Simulation summary

low-density a-InGaZnO4 (ρ = 4.75 g/cm³), O atom (bonded to 1 Ga and 2 Zn; 3.68 Å from the defect) at an O vacancy (charge 0; the missing O was bonded to 2 Ga and 1 Zn; nearest metals Ga at 2.1 Å, Ga at 2.4 Å, Zn at 2.6 Å, In at 3.6 Å and In at 3.6 Å) by LAK on r2SCAN geometries (remark: such values missed their lab check; a learned potential made the glass) => electric quadrupole coupling constant C_Q of the O-17 nucleus 4.48 MHz